Simulation summary

Formula; System; Theory; Remark; Activation barrier from the separately adsorbed reactants [eV]
elementary step cyclo[CCCH₂CH₂CHCHCH₂CH₂]* + O* -> cyclo[CCCH₂CH₂CCHCH₂CH₂]* + OH* on the Ir(100) surface; -; RPBE//rev-vdW-DF2; -; 1.09
ALD surface step RuCl₂(CO)₃* + Si* → RuCl(CO)₃* + SiCl* on Ru(0001) with 12.6 nm⁻² of preadsorbed Si; supercell area of 1.59 nm²; optB88-vdW//rev-vdW-DF2; "the same calculation in rev-vdW-DF2 missed its lab check on clean surfaces' barriers; the surface itself rearranges; an adsorbed state may be short-lived; it may split as it lands; the layer has a lower arrangement that the search missed; the barrier may be far too high, as the path may not begin at the reactant's lowest pose; the search may have missed a lower arrangement of the layer"; 0.84